Task: estimate the GGA-PBEsol result for Sc2InGaAl2N6 in Amm2 (remark: doubtful: it includes the strain energy of another functional's geometry).
Answer: ΔH_mix relative to ScInAlN₃ (I4mm) and ScGaAlN₃ (I4mm) 13.57 meV/atom